Task: estimate the r2SCAN-D4//ωB97X-D3(BJ) result for the gas-phase dissociative electron attachment e⁻ + TaCl3(OiPr)2 → TaCl3(OiPr)⁻ + OiPr (remark: not checked against measurements).
Answer: thermodynamic threshold energy at 0 K 2.91 eV

Task: estimate the CCSD(T)//ωB97X-D3(BJ) result for the gas-phase dissociative electron attachment e⁻ + GaF3(NCMe) → GaF2(NCMe)⁻ (as loosely held pieces) + F (NCMe: acetonitrile) (remark: not checked against measurements).
Answer: thermodynamic threshold energy at 0 K 2.88 eV

Task: estimate the r2SCAN-D4//ωB97X-D3(BJ) result for the gas-phase ion-pair formation e⁻ + Rh(iPr-amd)(C2H4) → Rh(iPr-amd)⁻ + C2H4⁺ + e⁻ (iPr-amd: N,N'-diisopropylacetamidinato) (remark: not checked against measurements; a ground state's spin is unsure).
Answer: thermodynamic threshold energy at 0 K 11.81 eV

Q: What does ωB97M-V//ωB97X-D3(BJ) give for the gas-phase dissociative ionization e⁻ + MgCl(NEtMe) → Mg(NEtMe) + Cl⁺ + 2 e⁻ (remark: not checked against measurements)?
A: The thermodynamic threshold energy at 0 K is 17.96 eV.